Computed values

PBEsol run on W6Ta(10-10) slab [R-3], film 10.3 angstroms in thickness finished: surface energy = 3.73 J/m²
HSE06 run on CsPSSe2(110) slab [Immm], film 17.0 angstroms in thickness finished: surface energy = 0.06 J/m²
PBEsol run on Hg2Cd3SeTe4(11-20) slab [R3m], film 9.1 angstroms in thickness finished: surface energy = 0.22 J/m²
LDA run on Al2ZnSc2(100) slab [P4/mbm], film 13.1 angstroms in thickness (remark: doubtful: it includes the strain energy of another functional's geometry) finished: surface energy = 1.74 J/m²